DFT results

Task: estimate the BEEF-vdW on rev-vdW-DF2 geometries result for an ordered monolayer of the carboxylic acid C9H18O2 (R-COOH → RCOO* + H*, R = octyl, H* on a surface anion) on bare β-Ga2O3(010) (1.46 molecules per nm², 1 per cell) (remark: not checked against measurements; the uncoated surface has a lower, rebuilt form).
Answer: energy change per molecule on reaction of the gas with the uncoated surface (negative if energy is released) -3.43 eV